Computed values

When NpWB4 (Pbam) is calculated with r²SCAN (remark: the magnetic order is undecided), the net magnetic moment μ is 0.00 μB per atom.

When Rb2Ni5Se5 (I4/m) is calculated with PBEsol, the net magnetic moment μ is 0.00 μB per atom.

We ran PBE on Gd2PtAl6Si4 (R-3m) and found that its net magnetic moment μ is 0.00 μB per atom.

We ran PBE on LaSc(BO3)2 (R-3c) and found that its net magnetic moment μ is 0.00 μB per atom.

We ran r²SCAN on Ti3Fe2CoAs3 (Amm2) and found that its net magnetic moment μ is 0.00 μB per atom.

We ran r²SCAN on Mg2Co5BeB2 (P4/mbm) (remark: the magnetic order is undecided) and found that its net magnetic moment μ is 0.09 μB per atom.

We ran r²SCAN on YV4Fe8 (I4/mmm) and found that its net magnetic moment μ is 0.85 μB per atom.

When SrCu2O3 (Cmmm) is calculated with r2SCAN+rVV10, the net magnetic moment μ is 0.00 μB per atom.

When LuAgSn (P63mc) is calculated with r²SCAN, the net magnetic moment μ is 0.00 μB per atom.

When Cs2SnAs2S6 (P-3m1) is calculated with r2SCAN+rVV10, the net magnetic moment μ is 0.00 μB per atom.

We ran HSE06 on Na4Li11Nb5O20 (Pmn2_1) and found that its net magnetic moment μ is 0.00 μB per atom.

When CsLiS (Cmce) is calculated with r2SCAN+rVV10, the net magnetic moment μ is 0.00 μB per atom.

When Cs3NaSn4 (Cmcm) is calculated with r²SCAN, the net magnetic moment μ is 0.00 μB per atom.

When Hf3Co4Cu2Al3 (P-3m1) is calculated with r²SCAN, the net magnetic moment μ is 0.33 μB per atom.

When SiCH6 (R3) is calculated with r2SCAN+D4, the net magnetic moment μ is 0.00 μB per atom.

We ran r2SCAN+rVV10 on CaCuGaP2 (P3m1) and found that its net magnetic moment μ is 0.00 μB per atom.